First-principles data

Cr3 Cu2 S8 V1 (R-3m) by SevenNet-0 (machine-learned potential) → lowest optical phonon at the zone centre (negative if imaginary) -50.42 cm⁻¹
Ca2 Ir1 O4 (I4/mmm) by SevenNet-l3i5 (machine-learned potential) → lowest optical phonon at the zone centre (negative if imaginary) -135.3 cm⁻¹
Co1 Pd7 (I4/mmm) by EAM (force field) → lowest optical phonon at the zone centre (negative if imaginary) 98.62 cm⁻¹
K2GeF6 (potassium germanium fluoride) (P-3m1), (0001) biaxial strain, ε∥ = +2.4%, ε⊥ = 0 by DFT-PBEsol → lowest optical phonon at the zone centre (negative if imaginary) 50.42 cm⁻¹, mean electronic relative permittivity 2.059, long-wavelength refractive index (mean over directions) 1.435, birefringence (extraordinary less ordinary index) -0.015; vs experimental value: unstrained K2GeF6 (P-3m1): refractive index 1.383 (at 589 nm, middle principal value)
Cr2 Mn1 Se6 Si1 (R3) by MACE-MPA-0 (machine-learned potential) → lowest optical phonon at the zone centre (negative if imaginary) 85.57 cm⁻¹
Au2 In1 Sb1 (P21/m) by PET-OMat-S (machine-learned potential) → lowest optical phonon at the zone centre (negative if imaginary) 36.53 cm⁻¹
Cu2 Mg3 O5 (Immm) by SevenNet-l3i5 (machine-learned potential) → lowest optical phonon at the zone centre (negative if imaginary) -184.3 cm⁻¹
Ba1 H1 Li1 O1 (P4/nmm) by MACE-MPA-0 (machine-learned potential) → lowest optical phonon at the zone centre (negative if imaginary) 74.24 cm⁻¹